{"compound": "Ni₂Pd", "space_group": "I4/mmm, No. 139", "method": "r²SCAN", "size of the Pd NMR quadrupolar coupling CQ [MHz]": 22.6, "frequency of the uppermost Pd NQR line [MHz]": 6.78}
{"compound": "Sr₃Pt₃Ga", "space_group": "C2/m, No. 12", "method": "r²SCAN", "partial DOS of Sr 4d states at EF per eV and Sr atom": 0.26, "partial DOS of Pt 5d states at EF per eV and Pt atom": 0.18, "partial DOS of Ga 4s states at EF per eV and Ga atom": 0.065, "partial DOS of Ga 4p states at EF per eV and Ga atom": 0.51}
{"compound": "BaRhAsO6", "space_group": "P312", "method": "r²SCAN", "bulk modulus B0 [GPa]": 107}
{"compound": "SrCaIr2N2", "space_group": "P-4m2", "method": "r²SCAN", "elastic constant C11 [GPa]": 429, "elastic constant C12 [GPa]": 54.7, "elastic constant C13 [GPa]": 50.8, "elastic constant C33 [GPa]": 123, "elastic constant C44 [GPa]": 34.8, "elastic constant C66 [GPa]": 28.6}